Simulation summary

α-PbO2-type TiO$_{2}$, (221) slab; r²SCAN; surface energy 1.18 J/m2; vs experiment: TiO2 (rutile, P42/mnm): mean surface energy = 2.2 J/m² (anhydrous surface)